At the DFT-r2SCAN level, a defect pair of substitutional N on the O site and substitutional La on the Zr site in ordered Hf0.5Zr0.5O2 (Pc, no. 7) (polar orthorhombic phase, alternating Hf/Zr (001) layers, charge state +2, O site coordinated by 2 Hf (2.04–2.13 Å) and 1 Zr (2.17 Å)) shows a mean QTAIM charge q(O) of 2 atoms 3.8 Å from the centre of the defect of -1.33 e, a Bader charge on a single O atom at 4.1 Å from the defect centre of -1.32 e, a Bader charge on a single O atom at 4.4 Å from the defect centre of -1.32 e, a Bader charge on a single O atom at 4.6 Å from the defect centre of -1.32 e and a Bader charge on a single Zr atom at 4.6 Å from the defect centre of 2.68 e. According to r2SCAN on r2SCAN+rVV10 geometries, a surface O atom (bonded to 2 Al, and to Co of the adsorbate; accepting an H bond from O; 0.1 Å below the adsorbate-free surface's top heavy atom) beside the adsorbed product of the step O-H* + CoCp(CO)2 → O-Co(CO)2* + CpH on hydroxylated (0001) surface of α-Al2O3 with a bridging OH density of 15.3 nm⁻² (coverage = 0.73/nm2) (remark: the product may have lower forms) has a net Bader charge of the oxygen atom in the ground state of -1.40 e and a QTAIM charge of O in the presence of the core hole, including the hole's charge of -0.85 e. At the DFT-r2SCAN level, an O atom (bonded to 3 Al at 1.73 to 1.82 Å; 2.8 Å from the defect's centre; 3.3 Å into the amorphous Al2O3 from the electrode's outer plane) at N on O's site (1.2 Å outside the electrode's outer plane) in a stack of amorphous Al2O3 sandwiched between W(110) electrodes with 6.2 additional O atoms/nm² (remark: one small model of the interface; the stack has a lower, rebuilt form) shows a ground-state net Bader charge on the oxygen atom of -1.74 e and a number of electrons gained by the core-ionized atom in bands within ~1 eV of EF of 0.00. According to r2SCAN on r2SCAN+rVV10 geometries, a surface O atom (bonded to 3 Y, and to Si of the adsorbate; 0.2 Å above the adsorbate-free surface's top heavy atom) beside reacted SiMe3Cl (split into C3H9Si (on O and Y) and Cl (on Y)) on clean bixbyite Y2O3(111) surface (coverage = 0.52/nm2) (remark: other products may be lower) has a net Bader charge of the oxygen atom in the ground state of -1.59 e and a QTAIM charge of O in the presence of the core hole, including the hole's charge of -0.92 e. According to DFT-r2SCAN, Nb on Hf's site next to interstitial O in monoclinic HfO2 (P21/c) (charge -1, atom: O with 1 Nb at 2.00 Å, 2 Hf at 2.17 to 2.23 Å and 5 O at 2.28 to 2.57 Å, part of the defect) has a net Bader charge on O in the ground state of -1.20 e. At the r2SCAN on r2SCAN+rVV10 geometries level, an O atom (bonded to C, and to Ti of the surface; accepting an H bond from O) of intact adsorbed acetylacetone (enol) on bare (101) surface of anatase TiO2 (coverage = 0.86/nm2) shows a net Bader charge of the oxygen atom in the ground state of -1.23 e, a QTAIM charge of O in the presence of the core hole, including the hole's charge of -0.75 e and a Bader electrons gained by the adsorbate upon core-hole creation (overestimates the charge transfer) of 0.13. At the DFT-r2SCAN level, Al on La's site next to Hf on La's site in hexagonal La2O3 (P-3m1) (charge +1, atom: O with 1 Al at 1.80 Å, 1 Hf at 2.12 Å and 2 La at 2.48 to 2.49 Å, 1.8 Å from the defect) shows a net Bader charge on O in the ground state of -1.49 e and a Δq_Bader(O) relative to the pristine bulk of -0.13 e. At the DFT-r2SCAN level, an O atom (bonded to 1 Hf at 1.98 Å and 3 Ta at 2.06 to 2.49 Å; 1.1 Å from the defect's centre; 1.2 Å outside the electrode's outer plane) at an N vacancy (0.3 Å outside the electrode's outer plane) in a stack of TaN(001)/a-HfO2/TaN(001) stack with 4.8 extra O atoms per nm² (remark: one small model of the interface; the stack has a lower, rebuilt form; includes a wider rearrangement of the stack; atoms move off their sites) shows a ground-state net Bader charge on the oxygen atom of -1.30 e.